tricarbonyl(1,3-cyclohexadiene)ruthenium adsorbed on α-cristobalite SiO2(101) with 2.4 OSiMe3 and 2.4 OH per nm² (intact molecule, surface coverage 0.61 nm^-2) was studied in r2SCAN+rVV10 (remark: distant slab atoms move, so it may depend on the cell's size; one of several forms of this termination), where its min. nonbonded d(Ru···H), Ru in adsorbate, H in surface equals 3.35 Å and its largest Δd(Ru-C) on adsorption equals 0.012 Å.